r²SCAN predicts that the (112) surface of U4Al7Si5 (I4/mmm) (ending in U4Al7Si5 over U4Al7Si5) has a γ_surf of 1.32 J m-2.

r²SCAN+rVV10 gives the (101) face of Cs2WS4 (cesium tetrathiotungstate) (Pnma) (Cs termination above 2 S and S) a γ_surf of 0.28 J m-2.

r²SCAN with HSE06 band edges predicts that the point defect V_Dy in Dy3CuGeSe7 (P6_3) (remark: further charges may be stable; 4f levels left out) has a transition level (+1/-2) above Ev of 0.41 eV, a transition level (+1/-2) below Ec of 1.63 eV, a triple acceptor level (-2/-3) above Ev of 1.03 eV and a triple acceptor level (-2/-3) below Ec of 1.01 eV.

HSE06 predicts that the point defect Al_Zn in Zn2SnSiN4 (Pmn2_1) has a donor level (+1/0) above Ev of 2.52 eV and a donor level (+1/0) below Ec of 0.03 eV.

r²SCAN+rVV10 predicts that Gd2GeAt2 (P-3m1) has an exfoliation energy (E_exf) of 15.0 meV/Å^2, a per-atom exfoliation energy of 48 meV atom⁻¹ and an exfoliation energy for a more favorable stacking order of 15.3 meV/Å^2.

In experiments on CdGeP2 (chalcopyrite, I-42d), the electron affinity is 3.98 eV. r²SCAN gives a chalcopyrite cadmium germanium phosphide(001) slab (half a plane of P termination above CdGe, from the bulk band edges) an electron affinity of 4.23 eV.

r²SCAN with HSE06 band edges predicts that O vacancy in Ba3MgTa2O9 (P-3m1) (site 6i at 0.17 0.83 0.68) (remark: further charges may be stable) has a double donor level (+2/+1) above Ev of 3.41 eV, a double donor level (+2/+1) below Ec of 1.45 eV, a donor level (+1/0) above Ev of 4.21 eV and a donor level (+1/0) below Ec of 0.65 eV.

r²SCAN predicts that a neutral S vacancy in Ag2V3TeS6 (Pm) (site 2c at 0.67 0.33 0.35, S-rich) (remark: ends as Te on S's site beside a vacancy of Te) has a formation energy before relaxation of 2.87 eV and a Δμ_tot of 0.2 μ_B.

HSE06 predicts that S on O's site in monoclinic HfO2 (P21/c) (remark: S_O(+8) may not be converged; the host may rearrange around S_O(+6); S_O(+6) may not be converged) has a transition level (+8/+6) above Ev of 0.42 eV and a transition level (+8/+6) below Ec of 5.27 eV.

HSE06 predicts that a C7H9BrCuN(110) slab (C2/c) (half a plane of H termination above H (out of CH), CH (out of C2H), H, H, half a plane of C, C, C (out of C2H), C (out of CH), 3 H, C, half a plane of H and C, from the bulk band edges) has an electron affinity of 1.47 eV.

r²SCAN predicts that a cubic perovskite CsYbF3(111) slab (Yb termination above CsF3 and, on the other side, CsF3 termination above Yb) has a tensile surface stress averaged over both faces and all in-plane directions of 0.5 N/m.

r²SCAN predicts that the (10-1) surface of Ti2S3 (C2/m) (ending in Ti2S3 over Ti2S3) has a Ti surface-atom displacement along the outward normal, referenced to the slab center of -0.23 Å.

r²SCAN+U gives the (10-10) surface of BaMgNiF6 (P-31c) (ending in Ni (out of MgNi) over half a plane of F, half a plane of F, Mg (out of MgNi) and Ba2F4, from the bulk band edges) an electron affinity of 1.68 eV.

r²SCAN predicts that the N_O-Sb_Sn complex in rutile tin dioxide has a lowest energy found at a separation of 3.61 Å relative to the nearest-neighbor pair (charge state 0) of 0.49 eV, a lowest energy found at a separation of 3.81 Å relative to the nearest-neighbor pair (charge state 0) of 0.43 eV, a lowest energy found at a separation of 4.26 Å relative to the nearest-neighbor pair (charge state 0) of 0.51 eV, a lowest energy found at a separation of 4.67 Å relative to the nearest-neighbor pair (charge state 0) of 0.42 eV and a lowest energy found at a separation of 4.83 Å relative to the nearest-neighbor pair (charge state 0) of 0.48 eV.

DD-RSH-CAM predicts that C on O's site in cubic Y2O3 (Ia-3) (remark: further charges may be stable) has a transition level (+4/+2) above Ev of 3.70 eV, a transition level (+4/+2) below Ec of 3.35 eV, a transition level (+2/0) above Ev of 4.17 eV, a transition level (+2/0) below Ec of 2.89 eV, an acceptor level (0/-1) above Ev of 4.63 eV and an acceptor level (0/-1) below Ec of 2.43 eV.

r²SCAN predicts that the (100) face of scandium cobalt silicide (Sc3Co2Si3) (Cmcm) (Sc3Co2Si3 termination above Sc3Co2Si3) has a work function of 4.18 eV.

r²SCAN gives a dilute solid solution of gold in TiAl3 (titanium trialuminide) (I4/mmm) (remark: it replaces Al) an E_sol at the solubility limit of 0.16 eV and a solute-induced volume change of 1.9 Å³ per solute atom.

HSE06 gives the (100) surface of Sr2Ti6O13 (C2/m) (ending in half a plane of O over Sr, from the bulk band edges) an electron affinity of 2.22 eV.

r²SCAN gives the (0001) face of magnesium manganese titanium sulfide (Mg2MnTi3S8) (R-3m) (half a plane of Mn termination above Mg) a work function of 4.86 eV.

r²SCAN with HSE06 band edges gives the point defect B_N in Mg8B5N10I (Imma) (16j, frac. coords. 0.14 0.12 0.1) (remark: further charges may be stable) a number of singly occupied orbitals in the +4 charge state of 0.00, a number of singly occupied orbitals in the +3 charge state of 1, a number of singly occupied orbitals in the +1 charge state of 1, a number of singly occupied orbitals in the 0 charge state of 2 and a number of singly occupied orbitals in the -1 charge state of 1.

r²SCAN predicts that the (10-12) face of strontium bismuth tantalum oxide (SrBiTaO6) (P-31c) (2 O termination above O, from the bulk band edges) has an electron affinity of 5.46 eV.

r²SCAN predicts that the (010) surface of CaSn (Cmcm) (ending in Ca over Sn) has a Ca surface-atom displacement along the outward normal, referenced to the slab center of -0.13 Å.

r²SCAN predicts that the (111) face of FeSe2 (iron diselenide) (Pa-3) (half a plane of Fe termination above Se, from the bulk band edges) has an electron affinity of 5.21 eV.

r²SCAN with HSE06 band edges predicts that the point defect O_i in Li2HfO3 (lithium hafnate) (C2/c) (at the allowed chemical potentials that minimize its formation energy) has a defect formation energy E^f for a mid-gap Fermi level of 2.39 eV.